Calculated properties

interstitial C at the asymmetric 52.2° grain boundary (3 -4 0)/(2 -11 10) (Σ75) in fcc Rh (site ranked 3 of 141 from the most stable by a learned potential, 0.92 solute atoms per nm²) was studied in r2SCAN (remark: not checked against measurements), where its E_seg relative to the most stable site in bulk Rh (negative if bound) equals -0.76 eV.